DFT results

Q: What does RPBE ΔSCF on r²SCAN+rVV10 geometries give for a surface Mo atom (bonded to 10 Mo, and to Cl and Ti of the adsorbate; 0.1 Å above the adsorbate-free surface's top heavy atom; one of 2 alike) beside the adsorbed product of the step TiCl2* → TiCl* + Cl* (earlier: TiCl4 dissociates at its bond to Cl, then the fragment gives Cl to the face) on uncovered (110) face of molybdenum (at a coverage of 0.89/nm²) (remark: its lab check passed, but had no case like this; the product may have lower forms)?
A: The Fermi-referenced Mo 3d5/2 XPS binding energy calibrated to a single measured peak is 227.77 eV and the Mo 3d5/2 core-level shift with respect to the substrate line is -0.13 eV.